antipolar orthorhombic HfO₂ (space group Pbca) in which lanthanum substitutes for 3.12% of the cations and fluorine for 1.56% of the anions, stress-free, one quasi-random Hf31LaO63F cell by r2SCAN+rVV10 → average Bader charge per La atom 2.16 e, average Bader charge per Hf atom 2.73 e, average Bader charge per O atom -1.36 e, average Bader charge per F atom -0.81 e
antipolar Pbca ZrO₂ co-doped with 6.25% La and 3.12% Ce on the cation sublattice and charge-compensated by 1.56% vacancies on the O sublattice, stress-free, one quasi-random Zr29La2CeO63 cell by r2SCAN+rVV10 → average Bader charge per La atom 2.14 e, average Bader charge per Zr atom 2.68 e, average Bader charge per Ce atom 2.41 e, average Bader charge per O atom -1.34 e